{"compound": "WI₂F₆", "space_group": "Fmm2", "method": "r2SCAN, from the optical spectrum", "Drude plasma energy ħω_p [eV]": 3.57}
{"compound": "PdMgLiSi", "space_group": "F4̄3m", "method": "r2SCAN, from the optical spectrum", "Drude plasma energy ħω_p [eV]": 6.53}
{"compound": "ReMoTi", "space_group": "P3̄m1", "system": "wavelength: 633, thickness: 10", "method": "PBEsol, from the optical spectrum", "Drude plasma energy ħω_p [eV]": 6.56}
{"compound": "Ba3AcGaSi7", "space_group": "P-6m2", "method": "r2SCAN, from the optical spectrum", "Drude plasma energy ħω_p [eV]": 3.95}
{"compound": "Ti2WAl", "space_group": "Fm-3m", "system": "wavelength: 633, thickness: 10", "method": "r2SCAN, from the optical spectrum", "Drude plasma energy ħω_p [eV]": 3.58}
{"compound": "Ti₂Se₂S", "space_group": "Immm", "system": "wavelength: 633, thickness: 200", "method": "PBEsol, from the optical spectrum", "Drude plasma energy ħω_p [eV]": 3.99}
{"compound": "PtY₂", "space_group": "Pnma", "system": "wavelength: 633, thickness: 10", "method": "r2SCAN, from the optical spectrum", "Drude plasma energy ħω_p [eV]": 2.68}
{"compound": "Cu₂Ca₃NaO₆", "space_group": "Cm", "system": "wavelength: 800, thickness: 10", "method": "PBEsol, from the optical spectrum", "Drude plasma energy ħω_p [eV]": 2.81}
{"compound": "CdYSb", "space_group": "P4/nmm", "method": "r2SCAN, from the optical spectrum", "Drude plasma energy ħω_p [eV]": 3.96}
{"compound": "Cu3Au-type Ir₃Sc", "method": "r2SCAN, from the optical spectrum", "Drude plasma energy ħω_p [eV]": 6.47}
{"compound": "TaS₃", "space_group": "P2₁/m", "method": "r2SCAN, from the optical spectrum", "Drude plasma energy ħω_p [eV]": 5.21}
{"compound": "NaHg", "space_group": "Pmma", "system": "wavelength: 800, thickness: 10", "method": "PBEsol, from the optical spectrum", "Drude plasma energy ħω_p [eV]": 6.71}
{"compound": "WTaB₃", "space_group": "Cmcm", "system": "wavelength: 450, thickness: 10", "method": "PBEsol, from the optical spectrum", "Drude plasma energy ħω_p [eV]": 5.64}
{"compound": "IrMgSb", "space_group": "F4̄3m", "method": "r2SCAN, from the optical spectrum", "Drude plasma energy ħω_p [eV]": 6.51}
{"compound": "Bi₂Ag₂Ba", "space_group": "P2₁/m", "method": "r2SCAN+rVV10, from the optical spectrum", "Drude plasma energy ħω_p [eV]": 3.82}
{"compound": "TaSnS₂", "space_group": "P6₃/mmc", "method": "r2SCAN, from the optical spectrum", "Drude plasma energy ħω_p [eV]": 4.34}